crystal	space group	functional	minimum optical phonon frequency ω_min at the Γ point (imaginary modes negative) [cm^-1]
ZnCr2B	P63/mmc	DFT-HSE06	95.44